First-principles data

compound, symmetry, functional, calculated energy band gap [eV]
Rb₂AgTaS₄, Fddd, r2SCAN+rVV10, 2.81